DFT results

We ran HSE06+D3 on the cesium silver telluride CsAg5Te3 (P42/mnm, tetragonal) and found that its calculated electronic band gap is 0.56 eV.
We ran HSE on columbite MnNb2O6 and found that its calculated electronic band gap is 3.84 eV.